Calculated properties

transition-state theory on optB88-vdW//r2SCAN+rVV10 gives the reaction MoO2Cl2 → MoOCl2* + O* on bare NiAl(110) (0.92 nm² cell, gas at 10 Pa) (remark: r2SCAN+rVV10 missed its lab check on sticking probabilities; a structure isn't fully relaxed; other bonds change too; the product can fall back, so it assumes a further step that takes 1 s; with estimated vibrations) a log10 of the net rate per site in s⁻¹, ignoring competing reactions (150 °C) of -6.5, a log10 of the net rate per site in s⁻¹, ignoring competing reactions (250 °C) of -5.2, a log10 of the net rate per site in s⁻¹, ignoring competing reactions (350 °C) of -4.2 and a log10 of the net rate per site in s⁻¹, ignoring competing reactions (450 °C) of -3.6.
transition-state theory on r2SCAN+rVV10 gives the reaction Ru(CO)3(tmm·H)* + H2 → RuH(CO)3* + tmm·H2 on amorphous SiO2 substrate (OH density 4.1/nm²) after the Ru(tmm)(CO)3 precursor chemisorbs on O-H* without ligand loss to give O-Ru(CO)3(tmm·H)* (1.45 nm² supercell, gas pressure 10 Pa) (remark: not checked against measurements; one patch of a glass that a learned potential made; the slab has a lower form) a log10 of the rate constant of desorption of the gaseous product in s⁻¹ (250 °C) of 11.8 and a log10 of the reaction probability per collision (250 °C) of -12.6.
r²SCAN predicts that an O atom (bonded to 4 In; 2.79 Å from the defect) at interstitial H (charge -1; as H on metal; nearest metals In at 1.7 Å, Zn at 2.3 Å, Ga at 3.0 Å, In at 3.4 Å and In at 3.4 Å) in non-crystalline In–Ga–Zn oxide with [In]:[Ga]:[Zn] = 2:1:1 (remark: not checked against measurements; a learned potential made the glass; usually not the lowest form at this charge; without the cell's charged background, about 0.2 eV higher per unit of positive charge; with the core hole its sign may differ) has an initial-state O 1s binding-energy shift (relative to its element's mean in the defect-free film) of 0.23 eV and an initial-state O 1s binding-energy shift (relative to the same atom without the defect) of -0.52 eV.
rev-vdW-DF2 predicts that orthorhombic Rh3Si4 (Pnma, orthorhombic) has a highest phonon frequency, without LO-TO splitting of 451 cm-1, a zero-point energy of 0.047 eV/atom and a vibrational entropy at 298 K per mole of formula units of 171.7 J/(mol K).
r2SCAN+rVV10 predicts that Y substituting for Hf paired with an O vacancy at the 180° domain wall on (010) in polar orthorhombic (Pca2₁) Hf0.5Zr0.5O2 (opposite sign of tetragonal distortion in the two domains, no polar-layer offset, local Pbca structure, cations layered along [001], defect of charge +1 at fractional coordinates (0, 0, 0) and (0.25, -0.25, 0.25) of the paraelectric parent, 3-coordinated oxygen site, wall area 53 Å² per defect, oxygen crosses the cation plane as the wall moves) (remark: not checked against measurements) has a barrier for the same area of wall without the defect of 0.743 eV.
r2SCAN+rVV10 with PBEsol's Born charges and ε∞ gives perovskite-type BaTiO3 ((001) film at +1% biaxial strain, space group Amm2, pseudocubic axes a ≤ b, single domain at 0 K and fixed strain) (remark: this method missed its lab check; the cell is polar, so this may be a frozen ferroelectric's response) a permittivity between fields of ±1 MV/cm (normal to the film) of 183, a polarization induced by 1 MV/cm (normal to the film) of 16.12 μC/cm² and an energy density stored at 1 MV/cm (normal to the film) of 4.82 J/cm³.
ωB97M-V//ωB97X-D3(BJ) predicts that gaseous ZrMe2⁻ (doublet, anion of: dimethylzirconium) has an electronic energy of the quartet relative to the doublet of 0.48 eV.
HSE predicts that Si on Ga's site next to Zn on Ga's site in InGaZnO4 (P2/m) (Ga and Zn ordered in rows, charge +1, spin 1/2, about C1 symmetry, nucleus: In with 6 O at 2.16 to 2.23 Å, 4.63 Å from the atom with the most spin) (remark: the isotropic part lacks core polarization) has a principal ¹¹⁵In hyperfine value (smallest in size) of -15.9 MHz, a principal ¹¹⁵In hyperfine value (middle in size) of -17.1 MHz and a principal ¹¹⁵In hyperfine value (largest in size) of -17.2 MHz.
RPBE on rescaled r2SCAN geometries gives the C_i defect in cubic ruthenium aluminide (RuAl) (Pm-3m, cubic) (lowest-energy site, C coordinated by 2 Al and 4 Ru, C referenced to diamond) (remark: not checked against measurements) a solution energy (without zero-point energy) of 1.18 eV.
r2SCAN-D4//ωB97X-D3(BJ) gives Cl⁺ fragment ion production via e⁻ + TiCl3(NH2) → TiCl2(NH2) + Cl⁺ + 2e⁻ in the gas phase (remark: not checked against measurements) a thermochemical threshold energy at 0 K of 17.30 eV.
RPBE-D3//r2SCAN+rVV10 predicts that TaF5 on fluorinated α-Al2O3(0001) with 15.3 bridging F/nm² (associative (non-dissociative) adsorption at 0.73 nm⁻²) (remark: not checked against measurements; counts from the monomer, though the vapour can be largely dimers) has an adsorption energy (negative if bound) of -0.20 eV.
HSE06 on r2SCAN geometries gives the prism-plane stacking fault with (11-20) fault plane in hexagonal silicon (Si) (P63/mmc, hexagonal) (1/2[1-101] translation across the fault plane) (remark: not checked against measurements) a fault energy of 560 mJ/m².
HSE06 on r2SCAN+rVV10 geometries gives P42/nmc tetragonal ZrO2 containing 6.25% germanium on the metal sites (polar-phase (001) in-plane lattice, ε∥ = +2%, this phase in its lowest-energy epitaxial orientation, single quasirandom Zr30Ge2O64 supercell) (remark: the same calculation in r2SCAN+rVV10 missed its lab check; the tetragonal cell is distorted, and is tetragonal only on average) an energy relative to the polar Pca21 film of -22.8 meV per formula unit.
optB88-vdW//rev-vdW-DF2 gives CH2C(C)O* + O* → CHC(C)O* + OH* on Rh(211) (remark: not checked against measurements) a reaction energy (each species adsorbed separately) of -0.01 eV.
RPBE on rescaled r2SCAN geometries predicts that a freestanding 3.91 nm (111) film of cubic aluminum (Al) (Fm-3m, cubic) (thickness 17 ML, temperature 300 K, current direction [1-21]) (remark: not checked against measurements) has a ballistic conductance per width of 62.5 G₀/nm, a ballistic conductance per cross-sectional area of 1.21 ×10¹⁵ S/m², a ratio to the bulk's ballistic conductance per area of 0.819 and a ratio to the bulk's conductivity (at the same constant relaxation time) of 0.672.
PBEsol on r2SCAN geometries predicts that an extra Ru atom in amorphous Zr41Si11N48 (relaxed from the largest voids, mean over sites) (remark: the same calculation in r2SCAN missed its lab check; a learned potential made the glass; single hops understate the barrier to diffusion) has a barrier of the easiest single hop of 1.27 eV and a solution energy at the easiest hop's saddle (against bulk Ru) of 1.62 eV.